First-principles data

Calculations on the (11-20) facet of CaMn$_2$PAs [P3m1, No. 156] (3.7 Å thick layer) with r2SCAN meta-GGA (remark: doubtful: it includes the strain energy of another functional's geometry) yield a surface energy of 0.84 J m⁻².